{"formula": "InGaZnO₄ in the amorphous state", "case": "O atom (bonded to 2 In, 1 Ga and 1 Zn; 2.50 Å from the defect) at an O vacancy holding one H (charge -1; as H on metal; the missing O was bonded to 2 In, 1 Ga and 1 Zn; nearest metals In at 2.1 Å, Ga at 2.1 Å, Zn at 2.2 Å, In at 2.3 Å and Zn at 3.3 Å)", "xc": "HSE06 on r2SCAN geometries", "remark": "such values missed their lab check; a learned potential made the glass; it may ionize in a larger cell; metals trap two of the electrons, and in HSE06 such forms are almost never as stable as charge +1; the sign means little, as η is near 1", "¹⁷O quadrupole coupling constant (C_Q) [MHz]": -1.65}